Simulation summary

compound & system & method & remark & log10(k/s⁻¹) for the lowest-barrier M–H → hydroxyl conversion at 100 °C, q = -1 & log10(k/s⁻¹) for the lowest-barrier M–H → hydroxyl conversion at 250 °C, q = -1 & log10(k/s⁻¹) for the lowest-barrier M–H → hydroxyl conversion at 400 °C, q = -1 \\
\hline
hydrogen interstitial in melt-quenched amorphous InGaZnO$_{4}$ (3 K/ps) & mean over sites & HISS + transition-state theory with r2SCAN prefactors & a learned potential made the glass; not checked against measurements; only 11 of 32 sites gave a value; in r2SCAN it would probably ionise first at some sites; a larger cell would probably lower r2SCAN's barrier at most sites & -3.8 & 1.1 & 3.8 \\